Calculated properties

PBE predicts that a freestanding sheet of ordered W₀.₅Mo₀.₅Se₂ (in-plane strain: +2%, biaxial) (remark: doubtful) has a harmonic mean of the directional hole effective masses of 0.709 mₑ.